Computed values

With rVV10, we obtain for HfPtNiSi₂ (#119) an energy of formation of -0.6 eV per atom.